r2SCAN run on Ag-Al compound AgAl6 in #12, Ag_Al^0 defect (next to 3 Ag and 9 Al), Al-rich limit, 28-atom supercell (remark: doubtful: it includes the strain energy of another functional's geometry) finished: formation energy = -0.32 eV
PBE+D3(BJ) run on ordered In0.5Al0.5As0.25Sb0.75 in #6, Vac_Al^0 defect (site 1 of 4), 32-atom cell, chemical potentials of the pure elements (remark: doubtful: it includes the strain energy of another functional's geometry) finished: formation energy = 2.04 eV
LDA run on ThCr2Si2-type Ni2KSe2 in #139, Vac_Ni^0 defect, 25-atom cell, chemical potentials of the pure elements (remark: doubtful: it includes the strain energy of another functional's geometry) finished: formation energy = 0.15 eV
PET-OMat-S (machine-learned potential) run on MgGeCS in #25, Vac_Ge^0 defect, 32-atom cell, chemical potentials of the pure elements finished: formation energy = 4.83 eV
r2SCAN run on Ga5N2P2As in R3m, neutral P vacancy (site 2 of 2), 40-atom cell, from the pure elements finished: formation energy = 2.95 eV
PET-MAD-S 1.6 (machine-learned potential) run on TaNbAl6 in C2/m, neutral Ta-on-Al antisite (next to 8 Al, 2 Nb and 2 Ta), 24-atom cell, from the pure elements finished: formation energy = 1.08 eV
MS2 run on Al3NP2 in #156, Li_i^0 defect, 24-atom cell, chemical potentials of the pure elements (remark: doubtful: it includes the strain energy of another functional's geometry) finished: formation energy = 0.06 eV
PBE run on MnB2 in P6/mmm, neutral B vacancy, 24-atom cell, B-rich (remark: doubtful: it includes the strain energy of another functional's geometry) finished: formation energy = 0.46 eV
PBE run on WC-type NbN in #187, Vac_Nb^0 defect, Nb-rich limit, 36-atom supercell finished: formation energy = 3.36 eV
PBEsol run on β-Si3N4 in P63/m, neutral N interstitial, 28-atom cell, Si-rich finished: formation energy = 7.17 eV
LDA run on Sn2S2SeTe in P3m1, neutral Se vacancy, 24-atom cell, from the pure elements (remark: doubtful: it includes the strain energy of another functional's geometry) finished: formation energy = 1.44 eV
r2SCAN run on Ge3C in #186, Vac_Ge^0 defect (next to 1 C), C-rich limit, 32-atom supercell finished: formation energy = 1.45 eV
rSCAN run on ordered PbSe0.5Te0.5 in #2, Pb_Te^0 defect (site 2 of 2), 24-atom cell, chemical potentials of the pure elements (remark: doubtful: it includes the strain energy of another functional's geometry) finished: formation energy = 2.42 eV
LDA run on ordered Cd0.5Hg0.5Se0.5Te0.5 in #156, Vac_Se^0 defect, 36-atom cell, chemical potentials of the pure elements (remark: doubtful: it includes the strain energy of another functional's geometry) finished: formation energy = 3.05 eV
PET-OMAD-S (machine-learned potential) run on ordered SnS0.5SeTe0.5 in #156, Te_Se^0 defect (site 2 of 2), 24-atom cell, chemical potentials of the pure elements (remark: doubtful: it includes the strain energy of another functional's geometry) finished: formation energy = 0.44 eV
r2SCAN run on Ta2CN in #156, Vac_C^0 defect, 36-atom cell, chemical potentials of the pure elements finished: formation energy = 0.35 eV
PBEsol run on Te5Se7 in #1, Vac_Se^0 defect (site 5 of 7), Se-rich limit, 36-atom supercell finished: formation energy = 0.97 eV
r2SCAN+rVV10 run on tantalum niobium nitride Ta5NbN6 in #6, Nb_Ta^0 defect (site 3 of 5), 24-atom cell, chemical potentials of the pure elements finished: formation energy = 0.01 eV
PBE run on ordered In0.5Ga0.5N in #115, Vac_In^0 defect, 32-atom cell, chemical potentials of the pure elements finished: formation energy = 5.43 eV
PBEsol run on ilmenite-type NaNbO3 in R-3, neutral Nb vacancy, 40-atom cell, from the pure elements finished: formation energy = 17.51 eV
PET-OMat-S+D3(BJ) (machine-learned potential) run on rhombohedral BaTiO3 in R3m, neutral Ti vacancy, under -1.6% of biaxial strain in the (0001) plane, 35-atom cell, from the pure elements finished: formation energy = 14.00 eV
MACE-MPA-0 (machine-learned potential) run on spinel CdIn2O4 in Fd-3m, neutral Cd vacancy, 28-atom cell, from the pure elements finished: formation energy = 4.69 eV
r2SCAN run on zirconium tungsten nitride ZrWN2 in #187, Vac_N^0 defect (next to 3 W and 2 Zr), 32-atom cell, chemical potentials of the pure elements (remark: doubtful: it includes the strain energy of another functional's geometry) finished: formation energy = 1.42 eV
r2SCAN run on Ga5BP6 in P3m1, neutral Ga-on-P antisite (site 3 of 6), 36-atom cell, from the pure elements (remark: doubtful) finished: formation energy = 2.70 eV
MS2 run on theta-CuAl2, Al_Cu^0 defect, Al-rich limit, 24-atom supercell (remark: doubtful: it includes the strain energy of another functional's geometry) finished: formation energy = 0.17 eV
PBE run on cadmium zinc sulfide CdZn5S6 in #156, Vac_Zn^0 defect (site 3 of 5), 36-atom cell, chemical potentials of the pure elements (remark: doubtful: it includes the strain energy of another functional's geometry) finished: formation energy = 3.80 eV
PET-OMat-S (machine-learned potential) run on niobium vanadium titanium nitride Nb2VTiN4 in #164, Va_V^0 defect, 32-atom cell, chemical potentials of the pure elements finished: formation energy = 2.76 eV
LDA run on zincblende MgTe, Cu_i^0 defect, Mg-rich limit, 32-atom supercell finished: formation energy = 2.34 eV
PBEsol run on ordered In0.4Ga0.6P0.2As0.8 in #8, As_In^0 defect (next to 1 As and 3 P), 30-atom cell, chemical potentials of the pure elements finished: formation energy = 1.75 eV
LDA run on AlTlPAs in #156, Tl_i^0 defect, 36-atom cell, chemical potentials of the pure elements (remark: doubtful: it includes the strain energy of another functional's geometry) finished: formation energy = 2.09 eV
PET-OMat-S+D3(BJ) (machine-learned potential) run on demicheleite-(Cl) (BiSCl), Bi_i^0 defect, 24-atom cell, chemical potentials of the pure elements finished: formation energy = 1.92 eV
PBEsol run on ordered Hf0.75Zr0.25O2 in #25, Vac_O^0 defect (site 6 of 6), 24-atom cell, chemical potentials of the pure elements (remark: doubtful: it includes the strain energy of another functional's geometry) finished: formation energy = 6.64 eV